Crystal  Space group  System  Theory  Remark  Result
CH₃CH₂I adsorbed on the Mo(110) surface precovered with 8.9 × 10^14 Cl atoms/cm²  -  1.12 nm² cell  optB88-vdW//rev-vdW-DF2  the same calculation in rev-vdW-DF2 missed its lab check on clean surfaces; it binds differently on the clean surface  change in adsorption energy relative to the clean surface (positive = weaker binding) 0.98 eV
surface reaction AlH₂(hfac)(ads) → AlH₂(ads) + hfac(ads) on Cu(111)  -  hfac: hexafluoroacetylacetonate  harmonic transition-state theory on optB88-vdW//rev-vdW-DF2  the same calculation in rev-vdW-DF2 missed its lab check on barriers; DFT didn't follow the whole path  log10 of the backward rate constant in site⁻¹ s⁻¹ at 300 °C and unit coverages 12.4; log10 of the reaction probability per gas-surface collision at 300 °C -7.0
oxygen vacancy near the Al₂SiO₅/GaN(0001) interface  -  0.8 Å into the amorphous Al2SiO5 from interface 1, the Ga face, (0001), of GaN against Al2SiO5  TASK  one site in one model; the same calculation in HSE06 missed its lab check  (+1/0) charge transition level above the VBM of GaN 2.22 eV
CO adsorbed on Ni-terminated δ-Ni2Si(100) (axes b < a < c) precovered with 15.3 Si per nm²  -  1.05 nm² cell  RPBE//rev-vdW-DF2  the same calculation in rev-vdW-DF2 missed its lab check on clean surfaces; the surface itself rearranges  adsorption energy (negative values indicate binding) 0.03 eV; change in adsorption energy relative to the clean surface (positive = weaker binding) 1.53 eV
amorphous SiO2 with 4.1 OH per nm²  -  band of the Si-O stretch of OH bonded to Si (the higher in wavenumber of 2 such; 2 modes per cell) at the reacting site after the step O-H* + SiMe3(NC4H8) → O-SiMe2(NC4H8)* + CH4, 1.5 nm² cell  r2SCAN+rVV10  one small patch, and a learned potential made the glass; the product may have lower forms  mean length of the bonds involved in the stretch 1.605 Å; interatomic force constant along the bond axis, from the Cartesian Hessian 29.3 eV/Å²; relative contribution of the named vibration to the band 73 %
polar orthorhombic (Pca21) ZrO₂ with N on 3.12% of the anion sites and compensating vacancies on 1.56% of the O sites  -  (111) film at -2% biaxial strain, Zr32O61N2 cell, uniform polarization reversal through the tetragonal structure  DFT-r2SCAN  the same calculation in r2SCAN+rVV10 missed its lab check; real films switch at far lower fields  Ec (intrinsic, max. path slope, forward) 8.2 MV/cm; intrinsic coercive field for backward switching, from the steepest slope of the energy path 5.2 MV/cm
gas-phase ligand exchange TiH2CpCl + SiH4 → TiH3Cp + SiH3Cl  -  -  collision-limit rate theory on ωB97M-V//ωB97X-D3(BJ)  not checked against measurements; no saddle was found, and the real rate may be far lower; one step's saddle wasn't found in DFT  upper limit to log10 of the reaction efficiency k/k_coll at 100 °C (high-pressure limit) -16.4; upper limit to log10 of the reaction efficiency k/k_coll at 200 °C (high-pressure limit) -12.7; upper limit to log10 of the reaction efficiency k/k_coll at 300 °C (high-pressure limit) -10.3; upper limit to log10 of the reaction efficiency k/k_coll at 400 °C (high-pressure limit) -8.5
reaction Ir(acac)(CO)2* → Ir(acac)(CO)* + CO* on Ir(111) precovered with 5.6 CO per nm²  -  1.61 nm² cell, acac: acetylacetonate  rev-vdW-DF2  this method missed its lab check on clean surfaces' barriers  Ea from the adsorbed reactant 0.60 eV; apparent activation energy relative to the gas-phase reactant -1.50 eV; coverage-induced shift of the transition-state energy from its clean-surface value, both relative to the gas phase 1.07 eV
ZB ZnS(110) at a coverage of 1 H₂S per top-layer Zn (2/3 as H₂S*, 1/3 as SH* + H*)  -  band of the wag of SH2 bonded to Zn (mixed with the rock of SH2 bonded to Zn; the higher in wavenumber of 2 such; one mode per cell) at the reacting site before the step S-H* + SiMe3(NMe2) → S-SiMe3* + HNMe2, 1.2 nm² cell  r2SCAN+rVV10  -  wave number (harmonic) 623 cm-1; harmonic frequency with H replaced by D 448 cm-1
β-phase Si₃N₄(0001) with NH₂ at 6.0 and NH at 6.0 per nm², following replacement of 4.0 NH₂ per nm² with F  -  one impact of a neutral 25 eV Ar atom, incident along the normal, aimed at a point 0.1 Å from the highest Si atom, on a line that passes 0.54 Å from H 0.8 Å above the top and 0.95 Å from N at the top, slab at 0 K  r2SCAN molecular dynamics  one trajectory, not a mean  maximum depth d_max of Ar below the topmost host atom (negative above it) 0.14 Å; minimum projectile–F distance along the trajectory 2.24 Å; minimum projectile–H distance along the trajectory 1.48 Å; minimum projectile–N distance along the trajectory 1.94 Å; minimum projectile–Si distance along the trajectory 1.89 Å
MgZnO₂ (Pmc2₁) with 12.5% W substitution for Mg (2.6×10²¹ cm⁻³)  -  ordered alloy, periodic array of neutral dopants, at the undoped r2SCAN lattice, no spin-orbit coupling  TASK on r2SCAN geometries  not checked against measurements; the host is distorted throughout the cell  calculated mean energy of the second-lowest majority-spin in-gap impurity band relative to the VBM 2.54 eV; calculated second-lowest majority-spin gap impurity band minimum relative to the VBM 2.42 eV; calculated E_top − E_VBM of the second-lowest majority-spin impurity band in the gap 2.70 eV; occupation of the second-lowest majority-spin in-gap impurity band 100 %; W site projection of the second-lowest spin-majority in-gap defect band 68 %; neighbor-atom character around W of the second-lowest in-gap impurity band in the majority-spin channel 21 %
Ru(0001) with 1 ML of H in fcc sites  -  surface Ru atom (bonded to 2 H and 9 Ru, and to S of the adsorbate; 0.1 Å above the adsorbate-free surface's top heavy atom; one of 2 alike) beside intact adsorbed SO2, coverage 0.99 per nm²  r2SCAN ΔSCF on r2SCAN+rVV10 geometries  a bond of the surface opens  Ru 3d5/2 binding energy (referenced to the Fermi level, calibrated to one measured line) 279.80 eV; XPS chemical shift of Ru 3d5/2 from the substrate component -0.19 eV; Ru 3d5/2 initial-state shift vs. the substrate line -0.25 eV; final-state component of the Ru 3d5/2 CLS (referenced to the substrate line) 0.06 eV
Ru2Al3  I4/mmm  Ag migration by the vacancy mechanism, on Ru's site, paired with a vacancy of Ru  optB86b-vdW on r2SCAN geometries  not checked against measurements  impurity–vacancy binding energy (positive if attractive) 0.25 eV
amorphous In-Ga-Zn oxide (In:Ga:Zn = 1:1:4)  -  O atom (bonded to 4 Zn; 2.96 Å from the defect) at interstitial H (charge +1; as a hydroxyl; nearest metals Zn at 2.3 Å, Ga at 2.4 Å, Zn at 2.5 Å, Ga at 2.6 Å and Zn at 3.1 Å)  DFT-r2SCAN  not checked against measurements; a learned potential made the glass; includes a lasting rearrangement of the glass; without the cell's charged background, about 0.2 eV higher per unit of positive charge; with the core hole its sign may differ  ΔEB(O 1s, initial state) with respect to the pristine-film O average 0.07 eV; ΔEB(O 1s, initial state) with respect to the same site in the defect-free cell 0.07 eV
Na-substituted BaTiO₃ perovskite (2 Na replacing Ba, 1 O vacancy, 8-f.u. cell)  -  lowest arrangement found, stress-free, space group Pm, pseudocubic axes a ≤ b ≤ c  DFT-PBEsol  the same calculation in r2SCAN+rVV10 missed its lab check; the cell is polar, so this may be a frozen ferroelectric's response  polar soft-mode frequency ωSM along a 57 cm-1; b-axis soft-mode frequency 98 cm-1; soft-mode frequency along the c axis 157 cm-1; fractional soft-mode contribution to ε_ion along a 0.72; fraction of the b-axis ionic permittivity due to the soft mode 0.11; soft-mode dielectric strength normalised to the sum over all polar phonons (E ∥ c) 0.11
OH-covered monoclinic HfO₂(-111) (2.3 terminal OH nm⁻², 2.3 bridging OH nm⁻²)  -  band of the C-H stretch of CH3 bonded to C (the higher in wavenumber of 2 such; one mode per cell) at the reacting site after the step O-H* + AlEt3 → O-AlEt2* + C2H6, 1.3 nm² cell  r2SCAN+rVV10  the product may have lower forms  mean length of the bonds involved in the stretch 1.095 Å; interatomic force constant along the bond axis, from the Cartesian Hessian 29.2 eV/Å²
amorphous Si2N2O with 1.7 NH2, 3.4 OH and 3.4 NH per nm²  -  etch step (*N)(*O)2Si(NH2) + HF(g) → (*O)2SiF(NH2) + *NH (HF breaking the Si-N back bond, with a neighbouring group of the surface as the proton's relay), at the Si that starts bonded to O at 1.63, O at 1.64, N at 1.71 and N at 1.72 Å, whose 1.72 Å bond breaks, 1.18 nm² cell  r2SCAN+rVV10  one patch of a glass that a learned potential made; one site of one small amorphous model; the surface is metastable, as it has a lower form  highest occupied orbital energy of the initial slab on the absolute vacuum scale -5.58 eV; energy of the lowest unoccupied state of the initial slab, referenced to vacuum -1.14 eV
ZrSi2  Cmcm  Cl migration by the interstitial mechanism, at rest Cl takes a site of Si and pushes that atom out, at the highest saddle for diffusion within the (010) plane, Cl next to 2 Zr and 8 Si, host Si displaced off the lattice sites  DFT-r2SCAN  -  energy quantum of the softest of the three localised chlorine vibrations with the host held fixed 16 meV; second-lowest of the three local vibrational mode energies of Cl (host atoms fixed) 21 meV; highest vibrational mode energy ħω of Cl (host atoms fixed) 38 meV
gaseous SiH2(NEt2)  -  name: (diethylamido)dihydridosilicon  G0W0@ωB97X-D3(BJ)//ωB97X-D3(BJ)  not checked against measurements  EB of occupied level 19 (numbered from the HOMO, degenerate levels grouped) 23.3 eV; EB of occupied level 20 (numbered from the HOMO, degenerate levels grouped) 24.5 eV; EB of occupied level 21 (numbered from the HOMO, degenerate levels grouped) 27.9 eV
MoSi2  I4/mmm  Be migration by the vacancy mechanism, on Si's site, paired with a vacancy of Si  PBEsol on r2SCAN geometries  the same calculation in r2SCAN missed its lab check; may not be converged with the cell's size  extrinsic diffusion activation energy (fixed vacancy concentration) 1.01 eV
inward diffusion of P at the Si-terminated NbSi2(10-12) surface  -  1.0 P atoms/nm², from its most stable site up to 2.15 Å deep to that 2.15 to 4.3 Å deep  r2SCAN+rVV10 on rescaled rev-vdW-DF2 geometries  not checked against measurements; a host atom moved far off its site; metastable, as a structure with a displaced host atom lies over 1 eV lower; the saddle leads to a state with a displaced host atom; not the effective barrier, as the route passes a lower minimum that would trap the atom  energy of the saddle point relative to the starting site, without zero-point energy 0.17 eV
4H-silicon carbide  P6₃mc  Ga–F defect pair (Ga_{Si}–Fᵢ), 4H polytype, charge 0, on the Si site with 4 C at 1.89 to 1.90 Å  DFT-r2SCAN  such values missed their lab check  ΔEB(C 1s) relative to the perfect crystal (initial state, mean of 2 atoms 2.1 Å from the defect centre) -0.54 eV; initial-state C 1s core-level binding energy shift relative to the pristine crystal for an atom 2.2 Å from the defect center 1.77 eV; initial-state C 1s core-level binding energy shift relative to the pristine crystal for an atom 2.4 Å from the defect center -0.25 eV; ΔEB(Si 2p) relative to the perfect crystal (initial state, mean of 2 atoms 2.8 Å from the defect centre) -0.08 eV; ΔEB(Si 2p) relative to the perfect crystal (initial state, mean of 2 atoms 3.1 Å from the defect centre) 0.03 eV; initial-state Si 2p core-level binding energy shift relative to the pristine crystal for an atom 3.2 Å from the defect center 0.08 eV
IGZO  P2/m  Mg–vacancy defect pair (Mg_{Zn}–V_{In}), with its cations ordered, on the In site with 6 O neighbours at a mean 2.19 Å, net spin 1 μB at charge 0 and 2 μB at charge -1, in a metastable form at charge 0  DFT-HSE06  the same atoms are lower as another defect; may be a broken-symmetry spin state; the pair isn't bound at some charges; depends on the cell's size; such values missed their lab check  effective phonon energy at charge 0, 0/-1 configuration coordinate 21 meV; reorganization energy in charge state -1, from the optimized geometry of charge state 0 0.71 eV; Huang–Rhys factor in charge state -1, starting from the geometry of charge state 0 21; effective phonon energy at charge -1, 0/-1 configuration coordinate 27 meV; emission bandwidth at 0 K for electron capture by a center of charge 0 0.42 eV
titanium disilicide  Fddd  randomly distributed substitutional W on Ti sites, 11.9 per 100 lattice sites, or 36% of the Ti sites  DFT-PBEsol  -  Fermi-level DOS per atom 0.35 states/(eV atom)
gallium(III) phosphide  -  Ga-on-P antisite, charge -1, spin 1/2, about Cs symmetry, nucleus: Ga with 3 P at 2.35 to 2.37 Å and 1 Ga at 2.52 Å, 2.52 Å from the atom with the most spin  r2SCAN on HSE06 geometries  the isotropic part lacks core polarization; in a test radical the isotropic part was over 25% off the all-electron value  ⁶⁹Ga isotropic hyperfine coupling 543 MHz; b(⁶⁹Ga) (axial hf term, A∥ = a + 2b) 76.1 MHz
unmodified aluminum (111)  -  ordered monolayer of the phosphonic acid C8H19O3P (R-PO(OH)2 → RPO3H* + ½ H2, R = octyl), 3.63 molecules per nm², 1 per cell  r2SCAN+rVV10 on rev-vdW-DF2 geometries  not checked against measurements  work function of the unfunctionalized surface 4.17 eV
polar orthorhombic zirconium dioxide  -  interstitial Si atom  r2SCAN with HSE06 band edges  a lower state may be missing; the guest may have taken a host atom's site; a further charge may be stable  lowest thermodynamically stable charge state -4 e
cubic STO  -  In-for-Ti substitution, with the pure elements as reservoirs  DFT-HSE06  a hybrid suits this metal reservoir poorly; not checked against measurements  formation energy in the +1 charge state with the Fermi level at the valence band maximum 7.03 eV
(110)-oriented CuCl surface  -  reaction Cu(HCOO)* → Cu vacancy + Cu(HCOO)(g) at a top Cu atom (originally bonded to 3 Cl), 1.60 nm² cell  r2SCAN+rVV10  not checked against measurements; the whole slab distorted, so it may not be the real surface  etch product desorption energy 3.09 eV
fluorine at the Σ13 (510)[001] symmetric tilt boundary of body-centered cubic W  -  one solute atom per 0.77 nm²  DFT-r2SCAN  not checked against measurements; the fracture surfaces are metastable  energy change on moving the solute from a substitutional site in bulk W to its most stable site on either fracture surface -7.24 eV
amorphous Ga-Zn oxide (Ga:Zn = 1:1)  -  O atom (bonded to 1 Ga and 2 Zn; 3.16 Å from the defect) at an O vacancy holding one H (charge +1; as H on metal; the missing O was bonded to 1 Ga and 3 Zn; nearest metals Zn at 2.0 Å, Zn at 2.0 Å, Ga at 2.1 Å, Zn at 2.1 Å and Ga at 3.2 Å)  DFT-r2SCAN  such values missed their lab check; a learned potential made the glass; the sign means little, as η is near 1  ¹⁷O NMR quadrupolar coupling parameter C_Q 4.65 MHz; EFG tensor asymmetry 0.93
ordered Mg₀.₅Zn₀.₅O  Pmc2₁  Ta-for-Mg substitution, an ordered alloy  DFT-r2SCAN  the spin is unsure  number of unpaired electrons (q = +3) 0.0; number of unpaired electrons (q = +2) 1